## pair of neutral K and Y atoms in vacuum, lowest state found, a positive value means Y is the positive end of the dipole
scalar-relativistic r2SCAN results
dipole moment at a separation of 1.2 Å: -0.23 D
dipole moment at a separation of 1.3 Å: 0.20 D
dipole moment at a separation of 1.4 Å: -0.19 D
dipole moment at a separation of 1.5 Å: -0.55 D
dipole moment at a separation of 1.6 Å: -1.04 D
dipole moment at a separation of 1.8 Å: -2.56 D

## gaseous Ga(iPr), name: isopropylgallium
ωB97M-V without VV10//ωB97X-D3(BJ) results
molecular dipole moment: 0.56 D

## gaseous As(tBu), name: (tert-butyl)arsenic
ωB97M-V without VV10//ωB97X-D3(BJ) results
molecular dipole moment: 1.18 D

## pair of neutral Mn and Hg atoms in vacuum, lowest state found, a positive value means Hg is the positive end of the dipole
scalar-relativistic r2SCAN results
dipole moment at a separation of 1.3 Å: 0.01 D
dipole moment at a separation of 1.4 Å: -0.39 D
dipole moment at a separation of 1.5 Å: 0.10 D
dipole moment at a separation of 1.6 Å: -0.64 D
dipole moment at a separation of 1.8 Å: -0.64 D
dipole moment at a separation of 2 Å: -0.70 D

## pair of neutral W and Tl atoms in vacuum, lowest state found, a positive value means Tl is the positive end of the dipole
scalar-relativistic r2SCAN results
dipole moment at a separation of 0.45 Å: -2.27 D
dipole moment at a separation of 0.5 Å: -2.42 D
dipole moment at a separation of 0.6 Å: -3.95 D
dipole moment at a separation of 0.7 Å: -5.32 D
dipole moment at a separation of 0.8 Å: -4.30 D
dipole moment at a separation of 0.9 Å: -4.04 D

## pair of neutral Ne and Hf atoms in vacuum, lowest state found, a positive value means Hf is the positive end of the dipole
scalar-relativistic r2SCAN results
dipole moment at a separation of 0.6 Å: 0.92 D
dipole moment at a separation of 0.7 Å: -3.33 D
dipole moment at a separation of 0.8 Å: -2.81 D
dipole moment at a separation of 0.9 Å: -2.82 D
dipole moment at a separation of 1 Å: -2.62 D
dipole moment at a separation of 1.1 Å: -2.23 D

## gaseous TaCl(OH), name: chloro(hydroxo)tantalum
ωB97M-V without VV10//ωB97X-D3(BJ) results
remark: a ground state's spin is unsure
molecular dipole moment: 3.10 D

## gaseous LaCl3(py), py: pyridine
PBE0-D3(BJ) results
dipole moment μ: 7.38 D
HOMO eigenvalue: -8.25 eV
calculated E_LUMO − E_HOMO: 5.78 eV
ZPE correction to the electronic energy: 245.1 kJ mol⁻¹
S° at T = 298 K: 486 J/(mol K)
harmonic wavenumber of the strongest infrared band: 307 cm-1

## gaseous B(OiPr)3, name: triisopropoxyborane
ωB97M-V without VV10//ωB97X-D3(BJ) results
molecular dipole moment: 0.05 D

## gaseous Co(CO)(NO)(PF3), name: carbonyl(nitrosyl)(trifluorophosphine)cobalt
ωB97M-V without VV10//ωB97X-D3(BJ) results
remark: spin-contaminated
molecular dipole moment: 1.89 D

## gaseous Ir(NH2NH)(C2H4)2
ωB97X-D3(BJ) results
molecular dipole moment: 3.35 D

## gaseous AuMe3(SMe2)
PBE0-D3(BJ) results
dipole moment μ: 4.43 D
HOMO eigenvalue: -6.19 eV
calculated E_LUMO − E_HOMO: 5.74 eV
ZPE correction to the electronic energy: 491.2 kJ mol⁻¹
S° at T = 298 K: 481 J/(mol K)
harmonic wavenumber of the strongest infrared band: 3021 cm-1

## pair of neutral Cl and Re atoms in vacuum, lowest state found, a positive value means Re is the positive end of the dipole
scalar-relativistic r2SCAN results
dipole moment at a separation of 0.7 Å: -0.97 D
dipole moment at a separation of 0.8 Å: 0.82 D
dipole moment at a separation of 0.9 Å: 1.94 D
dipole moment at a separation of 1 Å: -1.26 D
dipole moment at a separation of 1.1 Å: -1.31 D
dipole moment at a separation of 1.2 Å: -0.51 D

## an isolated pair of neutral He and Hf atoms, lowest electronic state found, positive if the Hf end is positive
scalar-relativistic r2SCAN results
dipole moment at a separation of 2.4 Å: -0.83 D
dipole moment at a separation of 2.6 Å: -0.66 D
dipole moment at a separation of 2.8 Å: -0.50 D
dipole moment at a separation of 3 Å: -0.64 D
dipole moment at a separation of 3.25 Å: -0.43 D

## gaseous InH2Cl, name: chlorodihydridoindium
ωB97M-V without VV10//ωB97X-D3(BJ) results
molecular dipole moment: 2.79 D

## gaseous AsMe2Et
PBE0-D3(BJ) results
dipole moment μ: 1.00 D
HOMO eigenvalue: -6.48 eV
calculated E_LUMO − E_HOMO: 6.33 eV
ZPE correction to the electronic energy: 366.1 kJ mol⁻¹
S° at T = 298 K: 379 J/(mol K)
harmonic wavenumber of the strongest infrared band: 3043 cm-1

## an isolated pair of neutral P and Zr atoms, lowest electronic state found, positive if the Zr end is positive
scalar-relativistic r2SCAN results
dipole moment at a separation of 1.8 Å: 3.22 D
dipole moment at a separation of 2 Å: 4.52 D

## pair of neutral Ar and Ti atoms in vacuum, lowest state found, a positive value means Ti is the positive end of the dipole
scalar-relativistic r2SCAN results
dipole moment at a separation of 3 Å: -1.09 D

## gaseous In2I6, from the crystal with space group P21/c, 2 formula units per primitive cell, hypothetical packing copied from the Ga analogue
rev-vdW-DF2 results
molecular dipole moment: 0.55 D
harmonic frequency of the softest vibrational mode: 7 cm-1
In-I bond length (avg.): 2.781 Å

## gaseous GaCl2(NMe2)
PBE0-D3(BJ) results
dipole moment μ: 2.67 D
HOMO eigenvalue: -6.91 eV
calculated E_LUMO − E_HOMO: 5.74 eV
ZPE correction to the electronic energy: 222.9 kJ mol⁻¹
S° at T = 298 K: 392 J/(mol K)
harmonic wavenumber of the strongest infrared band: 2996 cm-1

## gaseous Ta(nPr)Cl4
PBE0-D3(BJ) results
dipole moment μ: 1.82 D
HOMO eigenvalue: -8.36 eV
calculated E_LUMO − E_HOMO: 5.20 eV
ZPE correction to the electronic energy: 259.0 kJ mol⁻¹
S° at T = 298 K: 473 J/(mol K)
harmonic wavenumber of the strongest infrared band: 364 cm-1

## gaseous Hf(NMe2)4(NH3)
PBE0-D3(BJ) results
dipole moment μ: 3.81 D
HOMO eigenvalue: -5.15 eV
calculated E_LUMO − E_HOMO: 4.55 eV
ZPE correction to the electronic energy: 950.9 kJ mol⁻¹
S° at T = 298 K: 677 J/(mol K)
harmonic wavenumber of the strongest infrared band: 2950 cm-1

## an isolated pair of neutral Co and Ru atoms, lowest electronic state found, positive if the Ru end is positive
scalar-relativistic r2SCAN results
dipole moment at a separation of 1.3 Å: 1.22 D
dipole moment at a separation of 1.4 Å: 1.16 D
dipole moment at a separation of 1.5 Å: 1.22 D
dipole moment at a separation of 1.6 Å: 1.06 D
dipole moment at a separation of 1.8 Å: 0.45 D
dipole moment at a separation of 2 Å: 0.36 D

## an isolated pair of neutral K and Se atoms, lowest electronic state found, positive if the Se end is positive
scalar-relativistic r2SCAN results
dipole moment at a separation of 0.5 Å: -2.30 D
dipole moment at a separation of 0.6 Å: -0.75 D
dipole moment at a separation of 0.7 Å: -2.08 D
dipole moment at a separation of 0.8 Å: -2.81 D
dipole moment at a separation of 0.9 Å: -2.71 D
dipole moment at a separation of 1 Å: -2.66 D